Calculations on Mn5Ge4O18 [C2/m] with HSE06 yield a calculated Eg of 2.8 eV.
Calculations on Na2Ca9Sn3O4(021) [Cmmm] with r2SCAN+rVV10 yield a surface energy of 1.0 J/m².
Calculations on SrCuGe [Pnma] with r²SCAN yield a formation energy from the elements of -0.4 eV atom⁻¹.
With optB86b-vdW, we obtain for KRu11O44(BrO3) [P1] a mean atomic volume of 16 Å³/atom.
With HSE06, we obtain for Ag15CuBe8Ge8O32 [C2] a mean atomic volume of 12 Å³/atom.
With r2SCAN+rVV10, we obtain for CuGaTe2(120) [Pna21] a surface energy of 0.5 J/m².
Calculations on NiS2O7(001) [P21] (on: cation) with r2SCAN+U yield an E_ads(H2O) on a metal or metalloid ion of -1.12 eV, an E_ads(NH3) on a metal or metalloid ion of -1.59 eV and an adsorption energy difference (H2O minus NH3) at a metal or metalloid cation site of 0.47 eV.
Calculations on GdZr7O15F [Cm] with r²SCAN (remark: the magnetic order is undecided) yield a net spin moment of 0.3 μB per atom.
Calculations on AcSiSe3 [P21/c] with r2SCAN+rVV10 yield an incompressibility of 44 GPa.
With r²SCAN, we obtain for HfGeO4 [I-4] a formation energy from the elements of -2.8 eV atom⁻¹.
With r2SCAN+rVV10, we obtain for monoclinic TlGaS2 a ρ of 5.71 g/cm^3, an energy relative to the most stable decomposition products of -50 meV atom⁻¹ and a cohesive energy per atom of 3.65 eV atom⁻¹. In the lab, it shows a density of 5.72 g/cm³ (single crystal, 293 K).
With r²SCAN, we obtain for the point defect Va_Mg^0 in Mg7VO8 [Fm-3m] (μ_Mg at the Mg-rich limit) a formation energy E_f of 1.7 eV.